{"formula": "CoWO4(CO2)", "sg": "Pc", "xc": "r2SCAN+U", "calculated bandgap energy [eV]": 2.89}
{"formula": "LaAl3Te6", "sg": "I422, no. 97", "xc": "r2SCAN+rVV10", "calculated bandgap energy [eV]": 1.54}
{"formula": "Te2S", "sg": "P3m1, no. 156", "xc": "r2SCAN+rVV10", "calculated bandgap energy [eV]": 0.89}
{"formula": "Pd4Hg4CdTe", "sg": "P-4m2", "xc": "HSE06", "calculated bandgap energy [eV]": 0.00}
{"formula": "ZrNF (zirconium nitride fluoride)", "sg": "F-43m, no. 216", "xc": "HSE06", "calculated bandgap energy [eV]": 4.62}
{"formula": "Na2Mg6(CO3)7", "sg": "P-62c, no. 190", "xc": "HSE06", "calculated bandgap energy [eV]": 6.70}
{"formula": "alumotantite (aluminum tantalate)", "xc": "GW (G0W0 from r2SCAN)", "calculated bandgap energy [eV]": 5.50}
{"formula": "V7Co5H10", "sg": "P4/mmm, no. 123", "xc": "r2SCAN", "calculated bandgap energy [eV]": 0.00}
{"formula": "MgPdW2O8", "sg": "P4_2/mmc, no. 131", "case": "start: HSE06", "xc": "GW (G0W0 from HSE06)", "calculated bandgap energy [eV]": 5.41}
{"formula": "BaCO3 (barium carbonate)", "sg": "Pmmn, no. 59", "xc": "DD-r2SCANH with spin-orbit coupling", "calculated bandgap energy [eV]": 8.40}
{"formula": "K3CoO2", "sg": "Pnma, no. 62", "xc": "HSE06", "calculated bandgap energy [eV]": 2.91}
{"formula": "K2MoO3(O2)", "sg": "P1, no. 1", "case": "spin polarization neglected", "xc": "r2SCAN+rVV10", "calculated bandgap energy [eV]": 3.16}